Sr2Ni4SnAs3 (space group P-4m2), Bi substituting for Sn, 1 in 4
functional: r²SCAN
average DOS within approximately ±0.4 eV of the Fermi level: 0.609 states/eV per atom

Ni3Cu3Al2 (space group R3m)
functional: HSE06
average DOS within approximately ±0.4 eV of the Fermi level: 0.358 states/eV per atom

Ta2Fe6B (space group Fm-3m), neutral B vacancy, 36-atom cell
functional: HSEsol
average DOS within approximately ±0.4 eV of the Fermi level: 0.659 states/eV per atom
spin polarization near the Fermi level: -40.04 %
maximum local spin moment: 2.109 Bohr magnetons

Ba2TmCu3O6 (space group P4/mmm)
functional: PBEsol
average DOS within approximately ±0.4 eV of the Fermi level: 0.805 states/eV per atom
spin polarization near the Fermi level: -51.82 %
maximum local spin moment: 1.745 Bohr magnetons

Zr3C2S (space group P63/mmc)
functional: LDA
average DOS within approximately ±0.4 eV of the Fermi level: 0.213 states/eV per atom

InAl5 (space group P4/mmm), neutral Al vacancy (site 3 of 3), 54-atom cell
functional: HSE06
remark: doubtful
average DOS within approximately ±0.4 eV of the Fermi level: 0.324 states/eV per atom

ordered Mg2Sc3Hf0.5Zr0.5 (space group I4/mmm)
functional: LDA
average DOS within approximately ±0.4 eV of the Fermi level: 1.111 states/eV per atom

Rh4LiSn7 (space group Imma), far pair
functional: r²SCAN
average DOS within approximately ±0.4 eV of the Fermi level: 0.394 states/eV per atom

L12-ordered Au3Cu, Hf on the Au site, doped with 3.7% hafnium
functional: PBEsol
average DOS within approximately ±0.4 eV of the Fermi level: 0.310 states/eV per atom

Ta2WVS8 (space group P-6m2)
functional: r²SCAN
remark: doubtful
average DOS within approximately ±0.4 eV of the Fermi level: 0.329 states/eV per atom

Fe6CoGe (space group R-3m), neutral interstitial B, cell size N_atoms = 32
functional: PBEsol
average DOS within approximately ±0.4 eV of the Fermi level: 0.853 states/eV per atom
spin polarization near the Fermi level: -22.02 %
total magnetization of the cell: 56.95 Bohr magnetons
maximum local spin moment: 2.467 Bohr magnetons

TaMnB4 (space group P6/mmm), neutral B vacancy, 48-atom cell
functional: LDA
average DOS within approximately ±0.4 eV of the Fermi level: 0.322 states/eV per atom
spin polarization near the Fermi level: -6.70 %
maximum local spin moment: 2.213 Bohr magnetons

La9In3N2 (space group P-3m1)
functional: r2SCAN+SOC
average DOS within approximately ±0.4 eV of the Fermi level: 0.811 states/eV per atom

Y2Ir3GaSi4 (space group C222), Pb on the Si site (site 3 of 3), 1 of 12 replaced
functional: r²SCAN
average DOS within approximately ±0.4 eV of the Fermi level: 0.425 states/eV per atom

RhPt4Cu7 (space group P-3m1)
functional: WC
average DOS within approximately ±0.4 eV of the Fermi level: 0.575 states/eV per atom

HfSnS3Te (space group P3m1)
functional: PBEsol
remark: doubtful
average DOS within approximately ±0.4 eV of the Fermi level: 0.276 states/eV per atom

Nb2Si3C5 (space group P3m1), Sb on the Si site (site 3 of 3), doped with 16.7% antimony
functional: r2SCAN+D3(BJ)-ATM+SOC
average DOS within approximately ±0.4 eV of the Fermi level: 0.267 states/eV per atom

SrYAgIn (space group I-4m2)
functional: HSE12
average DOS within approximately ±0.4 eV of the Fermi level: 0.457 states/eV per atom

Y3Sb2S (space group P-3m1), Ge substituting for Sb, 1 in 8
functional: HSE06
average DOS within approximately ±0.4 eV of the Fermi level: 0.216 states/eV per atom

titanium tritelluride (space group P-1)
functional: r2SCAN+D3(BJ)
average DOS within approximately ±0.4 eV of the Fermi level: 0.338 states/eV per atom

Ta5TiC5Si (space group Cm)
functional: vdW-DF2
average DOS within approximately ±0.4 eV of the Fermi level: 0.340 states/eV per atom

Cu3AsS4 (space group P-43m), Sn on the Cu site, 1 of 12 replaced
functional: HSE06
average DOS within approximately ±0.4 eV of the Fermi level: 0.224 states/eV per atom

TiAuAl2 (space group P4/mmm), Zr on the Ti site, doped with 25% zirconium
functional: r²SCAN
average DOS within approximately ±0.4 eV of the Fermi level: 0.431 states/eV per atom

Zr4AlC3 (space group P63/mmc), neutral C interstitial, 48-atom cell
functional: r²SCAN
average DOS within approximately ±0.4 eV of the Fermi level: 0.233 states/eV per atom